Computed values

Compound, System, Functional, Remark, Activation energy of the vacancy hop relative to that of W itself (difference in barriers minus vacancy binding) [eV]
Ge substituted at the W position in non-crystalline WSi₂, mean value over the sites sampled, PBEsol on r²SCAN geometries, not checked against measurements; a learned potential made the glass; other atoms move most in some hops; some hops differ from the host atom's; only 2 sites gave a value; sites were chosen for an easy hop of the host's atom, -1.66